antiparallel bilayer of MgCl2 on H-MoTe2 midway between AbA BaC and AbA CbA stacking, sites lettered from the bottom, anions in capitals, strained to a common lattice
functional: HSE06-D3(BJ) on r²SCAN+rVV10 geometries
remark: not checked against measurements; sensitive to the layer spacing, which this method didn't relax
total energy relative to the AbA BaC configuration: 19.69 meV per unit cell

antiparallel bilayer of PtS2 on H-MoTe2 in AbA CbA stacking, sites lettered from the bottom, anions in capitals, strained to a common lattice
functional: optB86b-vdW
remark: not checked against measurements; sensitive to the choice of valence shells
total energy relative to the AbA BaC configuration: 9.05 meV per unit cell
distance from the top atomic plane of the lower layer to the bottom atomic plane of the upper layer: 3.090 angstrom

antiparallel bilayer of ZrS2 on H-MoTe2 midway between AbA BaC and AbA CbA stacking, sites lettered from the bottom, anions in capitals, strained to a common lattice
functional: rev-vdW-DF2 in Quantum ESPRESSO on VASP's geometries
remark: not checked against measurements; rough, as the gap is nearly or fully closed; sensitive to the choice of valence shells
total energy relative to the AbA BaC configuration: 5.72 meV per unit cell

bilayer of PtSSe (S-Pt-Se from the bottom) on H-MoTe2 in AbA AcB stacking, sites lettered from the bottom, anions in capitals, strained to a common lattice
functional: optB86b-vdW
remark: not checked against measurements; sensitive to the choice of valence shells
total energy relative to the AbA BaC configuration: 97.99 meV per unit cell
distance from the top atomic plane of the lower layer to the bottom atomic plane of the upper layer: 3.819 angstrom